Simulation summary

Within PBEsol + harmonic transition-state theory on rescaled r2SCAN geometries and vibrations, migration of the boron interstitial in Ni$_2$Si (Pnma, #62) (direction of minimum diffusion coefficient: [100]) (remark: not checked against measurements; most of the impurity would be trapped at vacancies, so a measured diffusivity would be lower; reaching this path from the most stable site may cost more) is found to have a log₁₀[D(100 °C)/(m² s⁻¹)] of -19.9, a log₁₀[D(400 °C)/(m² s⁻¹)] of -13.7, a log₁₀[D(800 °C)/(m² s⁻¹)] of -10.8, an Arrhenius activation energy E$_a$ of diffusion at 400 °C of 1.03 eV and a log10 D$_0$ (D$_0$ in m²/s, T = 400 °C) of -6.0. An In atom (with a share of the trapped electrons; neighbours O at 2.12, 2.14, 2.17 and 2.29 Å; nearest metal Ga at 2.66 Å; 1.8 Å from the defect) at an O vacancy (charge 0; the missing O was bonded to 1 In and 2 Ga; nearest metals Ga at 1.5 Å, In at 1.8 Å, Ga at 2.3 Å, Ga at 3.2 Å and Ga at 3.4 Å) in amorphous oxide of In and Ga in the atomic ratio 1:5 was studied in HSE06 on r2SCAN geometries (remark: such values missed their lab check, which had only other elements; a learned potential made the glass), where its nuclear quadrupole interaction constant C_Q(¹¹⁵In) equals 395 MHz and its asymmetry parameter η of the electric field gradient tensor equals 0.47. The etch step (*N)(*O)2Si(NH2) + HCl(g) → (*N)(*O)2SiCl + NH3(g) (HCl replacing NH2) on Si$_2$N$_2$O (amorphous, surface groups per nm²: 1.7 NH$_2$, 3.4 OH, 3.4 NH) (Si center, neighbors before reaction O (1.63 Å), O (1.64 Å), N (1.71 Å) and N (1.72 Å), scission of the 1.71 Å bond, 1.18 nm² cell) was studied in r2SCAN+rVV10 (remark: not checked against measurements; a proton is already shared or passed in the adsorbed state; one patch of a glass that a learned potential made; one site of one small amorphous model; the surface is metastable, as it has a lower form), where its E$_{ads}$ = E(surface + reactant) − E(surface) − E(reactant) equals -0.83 eV. Within PBEsol, a 6-atom manganese nucleus on the surface of monolayer MoSe$_2$ (most stable configuration found, no reaction with the surface) (remark: the same calculation in r2SCAN+rVV10 missed its lab check; its magnetic state differs between methods) is found to have an energy gain per atom on clustering of isolated adatoms (positive if clustering is favourable) of 1.24 eV and a binding energy per atom relative to free atoms (positive = bound) of 2.34 eV. Vacancy-mediated migration of indium in CW (P$\bar{6}$m2, #187) (occupying the W lattice site, associated with a missing W atom) was studied in RPBE on r2SCAN geometries (remark: not checked against measurements), where its solute–vacancy binding enthalpy at 0 K (positive when the pair is bound) equals 0.90 eV. Within LAK on r2SCAN geometries, an O atom (bonded to 3 Ga; 3.32 Å from the defect) at an O vacancy holding two H (charge 0; as two H on metals; the missing O was bonded to 3 Ga; nearest metals Ga at 1.8 Å, Ga at 1.9 Å, Ga at 2.0 Å, Ga at 2.8 Å and Ga at 3.2 Å) in amorphous Ga$_2$O$_3$ (a-Ga$_2$O$_3$) (remark: such values missed their lab check; a learned potential made the glass) is found to have a ¹⁷O quadrupolar coupling constant C_Q of 4.98 MHz. Substitutional cobalt in C (Fd$\bar{3}$m, #227) (charge -2, spin 3/2, about Td symmetry, nucleus: C with 4 C at 1.52 to 1.55 Å, 3.92 Å from the atom with the most spin, mean of 12 alike) was studied in r2SCAN on HSE06 geometries (remark: in a test radical the isotropic part was over 25% off the all-electron value), where its ¹³C isotropic hyperfine parameter a$_{iso}$ equals 10.0 MHz and its dipolar ¹³C hyperfine coupling constant T (A∥ = a$_{iso}$ + 2T) equals 0.85 MHz. A complex of silver incorporated on the zinc sublattice and a lithium interstitial defect in wurtzite OZn (P6$_3$mc, #186) (charge +1, spin 1/2, about Cs symmetry, nucleus: O with 3 Zn at 1.95 to 1.99 Å and 1 Ag at 2.03 Å, 2.03 Å from the atom with the most spin) was studied in DD-PBE0 on HSE06 geometries, where its ¹⁷O isotropic hyperfine coupling constant equals -22.1 MHz, its ¹⁷O dipolar hyperfine coupling T (A∥ = a$_{iso}$ + 2T) equals -30.1 MHz, its eQV_zz/h at the ¹⁷O nucleus equals -2.85 MHz and its spin density integrated over the atom's Voronoi cell equals 0.179 electrons. The band of the O-H stretch of hydrogen-bonded OH bonded to two Al (the highest in wavenumber of 4 such; one mode per cell) at the reacting site after the step O-H* + (O)2HfCl2* → (O)3HfCl* + HCl (earlier: HfCl4 binds at O-H and loses Cl as HCl, then the grafted group loses Cl as HCl to another O-H) on hydroxyl-terminated α-Al$_2$O$_3$(0001) (15.3 μ-OH/nm²) (1.4 nm² surface cell) was studied in PBEsol (remark: the product may have lower forms), where its mean internuclear distance r of the bonds taking part in the stretch equals 0.972 Å. Within r2SCAN, a Mo_Al substitutional defect at the Σ9 (221)[1$\bar{1}$0] symmetric tilt GB in NiAl (CsCl type) (one solute per 0.74 nm² of boundary area) (remark: not checked against measurements) is found to have an E$_{seg}$,min (from a substitutional site in bulk NiAl, negative if bound) of -0.92 eV. The recoil ejection of H2O from the surface of amorphous HfO2 with 6.7 OH per nm², then modified (added HCl: 0.8 per nm²) (whole H$_2$O group kicked along the outward surface normal, 1 O–Hf bond to the surface, group's O atom 0.73 Å below the topmost atom, 1.19 nm² cell, 0 K) was studied in r2SCAN molecular dynamics (remark: not checked against measurements; a learned potential made the glass), where its estimated final outward KE of escaped H$_2$O following a recoil of 2.051 eV equals 0.18 eV and its estimated final outward KE of escaped H$_2$O following a recoil of 3.418 eV equals 1.53 eV. Within PBEsol, Pt diffusion along the coincidence-site-lattice interface between Rh(111) and O-terminated α-quartz SiO$_2$(0001) (13:4 supercell match, relative rotation 13.9°, with the strain (-1.5% and -1.5%) applied to SiO$_2$) (remark: the same calculation in r2SCAN missed its lab check; an idealized interface) is found to have a migration energy of the Pt–vacancy pair on Rh sites along [$\bar{1}$01] of 2.22 eV, a migration energy of the Pt–vacancy pair on Rh sites along [1$\bar{2}$1] of 2.22 eV, a Pt interstitial/interstitialcy migration energy, [$\bar{1}$01] direction of 2.61 eV and a Pt interstitial/interstitialcy migration energy, [1$\bar{2}$1] direction of 2.61 eV. The reaction B-N + H2S → B-SH + H-N of one molecule with one B-N bond in amorphous sp²-bonded BN (at one 1.42 Å bond picked as typical, with the attacked B bonded to 3 N, and the leaving N to 3 B at angles of 102° and 115° to the bond, at the transition state) was studied in r2SCAN+rVV10 (remark: the glass is a bond-switching model; the attacked bond doesn't fully break), where its QTAIM charge of the attacked B center equals 2.17 e, its Bader charge of the leaving nitrogen equals -2.17 e, its Bader charge on the S atom of the molecule equals -0.27 e and its Bader effective charge of the H atom that undergoes transfer equals 0.35 e. H$_2$O$_2$ adsorbate on the clean (111) surface of palladium (molecular adsorption, coverage 0.95 nm⁻²) was studied in RPBE (remark: the same calculation in r2SCAN+rVV10 missed its lab check; at best metastable, as a reacted form is lower in r2SCAN+rVV10), where its binding energy to the surface (negative if bound) equals -0.06 eV. Within r2SCAN + harmonic transition-state theory, a C dangling bond back-bonded to three Si atoms near the Al$_2$O$_3$/4H-SiC(0001) interface (0.9 Å into the 4H-SiC from interface 2, the C face, (000-1), of 4H-SiC against Al2O3, total charge 0, reaction: C-H + H′2 → C-H′ + HH′) (remark: one path at one site in one model; only H's modes are counted; no tunnelling; the same calculation in HSE06 missed its lab check) is found to have a hydrogen/deuterium rate ratio of the forward reaction at 125 °C of 3.6, a hydrogen/deuterium rate ratio of the forward reaction at 400 °C of 2.3, a ratio of reverse rate constants for H and D, k$_r$(H)/k$_r$(D), at 125 °C of 3.6 and a ratio of reverse rate constants for H and D, k$_r$(H)/k$_r$(D), at 400 °C of 2.3. Within HSE06, a complex of aluminum incorporated on the lanthanum sublattice and nitrogen incorporated on the oxygen sublattice in hexagonal La$_2$O$_3$ (P$\bar{3}$m1, #164) (charge +2, spin 1/2, on the O site with 4 La at a mean 2.39 Å, about C1 symmetry, nucleus: La with 7 O at 2.39 to 2.75 Å, 5.42 Å from the atom with the most spin) (remark: the isotropic part lacks core polarization) is found to have an A$_{iso}$(¹³⁹La) of 5.09 MHz and an anisotropic ¹³⁹La hyperfine coupling constant b (A∥ = a + 2b) of 1.22 MHz. CSi (F$\bar{4}$3m, #216) (under [110] uniaxial compressive stress) was studied in r2SCAN (remark: past the first instability in r2SCAN), where its minimum phonon frequency over q-points commensurate with a small supercell at a compressive strain of 14% (excluding acoustic modes at Γ, imaginary given as negative) equals 5.23 THz, its minimum phonon frequency over q-points commensurate with a small supercell at a compressive strain of 16% (excluding acoustic modes at Γ, imaginary given as negative) equals 3.12 THz, its minimum phonon frequency over q-points commensurate with a small supercell at a compressive strain of 18% (excluding acoustic modes at Γ, imaginary given as negative) equals -4.34 THz and its minimum phonon frequency over q-points commensurate with a small supercell at a compressive strain of 20% (excluding acoustic modes at Γ, imaginary given as negative) equals -7.31 THz. Vacancy-mediated migration of beryllium in CTa (Fm$\bar{3}$m, #225) (occupying the C lattice site, associated with a missing C atom) was studied in RPBE on r2SCAN geometries (remark: not checked against measurements), where its solute–vacancy binding enthalpy at 0 K (positive when the pair is bound) equals 0.06 eV. An O atom (bonded to 1 In and 2 Ga; 3.41 Å from the defect) at interstitial H (charge -1; as a hydroxyl; nearest metals Ga at 2.4 Å, In at 2.5 Å, Ga at 2.7 Å, Zn at 2.7 Å and In at 2.7 Å) in a-InGaZnO (In:Ga:Zn = 2:1:1) was studied in r2SCAN (remark: such values missed their lab check; a learned potential made the glass; metals trap two of the electrons, and in HSE06 such forms are almost never as stable as charge +1; includes a lasting rearrangement of the glass), where its ¹⁷O quadrupolar coupling constant C_Q equals -4.02 MHz and its asymmetry parameter η of the electric field gradient tensor equals 0.46. Within LDA, antipolar orthorhombic (Pbca) Hf$_{0.25}$Zr$_{0.75}$O$_2$ doped with 12.5 cat.% Ga, charge-compensated by oxygen vacancies on 3.12% of the O sites (fully relaxed, single Zr$_{21}$Hf$_7$Ga$_4$O$_{62}$ SQS) (remark: not checked against measurements; the polar phase is strongly distorted) is found to have a relative energy with respect to the ferroelectric Pca2_1 phase of 12.6 meV per formula unit. A Ga atom (neighbours O at 1.80, 1.83 and 1.86 Å; H at 1.59 Å; nearest metal Ga at 3.03 Å; 1.59 Å from the defect) at an O vacancy holding two H (charge 0; as two H on metals; the missing O was bonded to 2 Ga and 1 Zn; nearest metals Ga at 1.6 Å, Ga at 2.1 Å, Zn at 2.1 Å, Ga at 3.2 Å and In at 3.5 Å) in amorphous In-Ga-Zn oxide (In:Ga:Zn = 10:1:1) was studied in r2SCAN (remark: such values missed their lab check; a learned potential made the glass; includes a lasting rearrangement of the glass), where its quadrupole interaction constant C_Q of the ⁷¹Ga nucleus equals 9.3 MHz and its asymmetry parameter η of the electric field gradient tensor equals 0.83. Within r2SCAN on HSE06 geometries, a complex of hafnium incorporated on the zirconium sublattice and interstitial oxygen in monoclinic O$_2$Zr (P2$_1$/c, #14) (charge +1, spin 1/2, about C1 symmetry, nucleus: O with 1 O at 1.37 Å, 2 Zr at 2.19 to 2.58 Å and 1 Hf at 2.81 Å, part of the defect and with the most spin) (remark: this charge is never the stable one) is found to have a spin density integrated over the atom's Voronoi cell of 0.503 electrons. Hydrogen incorporated on the arsenic sublattice in ordered AlSb$_{0.125}$As$_{0.875}$ (F$\bar{4}$3m, #216) (ordered alloy, 24g, Al×4 at 2.47 Å on average) was studied in DD-RSH-CAM, where its most positive stable charge state equals 2 e. the gas-phase dissociative ionization e⁻ + Ni(OH)(hfac) → Ni(hfac)⁺ + OH + 2 e⁻ (hfac: hexafluoroacetylacetonato) was studied in PBE0-D3(BJ)//ωB97X-D3(BJ) (remark: not checked against measurements), where its thermochemical threshold at 0 K equals 11.60 eV.